Calculated properties

crystal; system; theory; remark; desorption energy of the gas-phase product [eV]
amorphous SiO2 surface bearing 1.4 free OH groups per square nanometer; "etch step (*O)2SiF2 + HF(g) + HF(g) → (*O)SiF3 + *OH + HF(g) (HF breaking the Si-O back bond, with a second HF as the proton's relay; once the site has reacted with 1 HF), 1.45 nm² slab cell, reaction at the Si with starting bonds of 1.58 and 1.58 Å to F and 1.59 and 1.60 Å to O, of which the 1.60 Å one is cleaved"; HSE06-D3(BJ)//r2SCAN+rVV10 with a ωB97M-V cluster correction; "not checked against measurements; a better way to the gas may need less; one patch of a glass that a learned potential made; one site of one small amorphous model; the surface is metastable, as it has a lower form"; 0.45